Computed values

hexagonal Mn₅Si₃ (P6₃/mcm, #193) was studied in DFT-PBE, where its net magnetic moment equals 1.42 μB per atom.